Simulation summary

## (11-20)-oriented Ba4Rh2AuZn surface (P-6m2, No. 187), film thickness 6.8 Å
PET-OMat-S (machine-learned potential) results
surface energy: 0.4 J/m²

## (110)-oriented Ni5CuAl4 surface (P4/mmm, No. 123), film thickness 6.1 Å
HSEsol results
remark: doubtful: it includes the strain energy of another functional's geometry
surface energy: 1.9 J/m²

## (100)-oriented Fe2NiAs surface (I4/mmm, No. 139), film thickness 3.5 Å
DFT-HSE06 results
remark: doubtful: it includes the strain energy of another functional's geometry
surface energy: 1.3 J/m²

## Hf5MoRu4 (P4/mmm), (110) surface, 6.8 Å film
PET-OMat-S (machine-learned potential) results
surface energy: 2.2 J/m²

## Cd5S3Se2 (Cm), (010) surface, 6.3 Å film
optB88-vdW results
remark: doubtful: it includes the strain energy of another functional's geometry
surface energy: 0.6 J/m²

## (11-20)-oriented B3P2As surface (P3m1, No. 156), film thickness 4.9 Å
DFT-r2SCAN results
surface energy: 1.9 J/m²

## (110)-oriented Sr2PdAg surface (Fm-3m, No. 225), film thickness 5.3 Å
DFT-r2SCAN results
surface energy: 0.5 J/m²

## ilmenite-type ZnSnO3 (R-3), (0001) surface, 9.4 Å film
rigid-ion Morse (force field) results
surface energy: 0.9 J/m²

## PdNi4 (I4/mmm), (110) surface, 9.0 Å film
HISS results
remark: doubtful: it includes the strain energy of another functional's geometry
surface energy: -0.2 J/m²

## Ru2CoCuAl2 (P4/mmm), (110) surface, 6.1 Å film
DFT-r2SCAN results
remark: doubtful: it includes the strain energy of another functional's geometry
surface energy: 2.2 J/m²

## rubidium aluminate (RbAlO2) (I-42d, No. 122), (110) slab, film thickness 15.8 Å
DFT-r2SCAN results
surface energy: 1.3 J/m²

## (101)-oriented Hf5Ru4Co surface (P4/mmm, No. 123), film thickness 6.3 Å
DFT-PBEsol results
surface energy: 2.9 J/m²

## (001)-oriented ScCr2Te4 surface (C2/m, No. 12), film thickness 12.2 Å
DFT-r2SCAN results
remark: doubtful: it includes the strain energy of another functional's geometry
surface energy: 0.8 J/m²

## (010)-oriented LaPdAuSn2 surface (P2_1/m, No. 11), film thickness 6.9 Å
PET-OMat-S (machine-learned potential) results
surface energy: 0.8 J/m²

## (010)-oriented Sr2Cu2HfSe5 surface (C2/m, No. 12), film thickness 8.0 Å
DFT-r2SCAN results
surface energy: 0.5 J/m²

## MgNiP (P4/nmm), (100) surface, 9.4 Å film
DFT-PBEsol results
surface energy: 1.2 J/m²